{"compound": "monoclinic DyFeGe2O7", "space_group": "C2/m", "method": "r2SCAN+U", "remark": "elastically unstable", "stiffness coefficient c11 [GPa]": 256, "stiffness coefficient c12 [GPa]": 113, "stiffness coefficient c13 [GPa]": 96.1, "stiffness coefficient c22 [GPa]": 140, "stiffness coefficient c23 [GPa]": 68.8, "stiffness coefficient c33 [GPa]": 200}
{"compound": "hexagonal Y3AgCd3Ga2", "space_group": "P-62m", "method": "r2SCAN meta-GGA", "closest Cd–Ga contact distance [angstrom]": 2.79, "closest Ag–Cd contact distance [angstrom]": 2.84, "closest Y–Ag contact distance [angstrom]": 3.07}